Calculated properties

DFT-r2SCAN run on CsUO3Br in No. 11, +3% uniaxial deformation along [010] finished: εs = 10.3
DFT-r2SCAN run on La3NbO7 in No. 62 finished: εs = 31.8
DFT-PBEsol run on KAgGe2H6 in No. 6 finished: εs = 7.4
DFT-PBEsol run on HgGa2O2Se2 in P1 (remark: doubtful) finished: εs = 14.1
DFT-PBEsol run on ULa2O6 in No. 164 finished: εs = 25.4
DFT-PBEsol run on CsRb2TcO4 in No. 82 finished: εs = 9.7
SG4 run on Mg2SnSe4 in No. 121 finished: εs = 8.5
DFT-PBEsol run on La4AlSiNO8 in No. 14 finished: εs = 15.8
GAM run on LiNbRuSi in F-43m finished: εs = 37.3
SG4 run on CsHBr2 in No. 140 finished: εs = 7.6
DFT-PBEsol run on BaCuTeF in No. 129 (remark: doubtful) finished: εs = 14.2
DFT-PBEsol run on CuAl3P2Se2 in P-4m2 (remark: doubtful) finished: εs = 10.3
DFT-PBEsol run on K2Ta2Se3S in No. 156 (remark: doubtful) finished: εs = 12.5
DFT-PBEsol run on NaMgSb in No. 129 (remark: doubtful) finished: εs = 17.4
DFT-PBEsol run on CaCd2P2 in No. 164, biaxial ε∥ = +1%, (0001) plane (remark: doubtful) finished: εs = 22.8
DFT-r2SCAN run on vacancy-ordered double perovskite Rb2PtCl6 in No. 225, (001) biaxial strain, ε∥ = +1%, ε⊥ = 0 finished: εs = 5.8
DFT-PBEsol run on NaAg2AlCl6 in No. 146 finished: εs = 9.5
DFT-PBEsol run on RbTiPO5 in Pna21 finished: εs = 19.9; vs experimental value: static permittivity 13 (orthorhombic, single crystal, effective value)
DFT-PBEsol run on K3LuH2F4 in No. 12 finished: εs = 10.4
DFT-PBEsol run on HfNF in No. 166 finished: εs = 21.3
DFT-PBEsol run on Ag3TlTiS4 in No. 215 finished: εs = 9.2
DFT-PBEsol run on cubic perovskite BaZrO3, (110) biaxial strain, ε∥ = -3%, ε⊥ = 0 finished: εs = 73.6; vs experimental value: unstrained BaZrO3 (perovskite, Pm-3m): static permittivity 43 (298 K)
DFT-r2SCAN run on Li6WO6 in No. 148, with the lattice vectors of Li6UO6 finished: εs = 11.7
DFT-PBEsol run on Li2TlAsS4 in No. 121 finished: εs = 12.8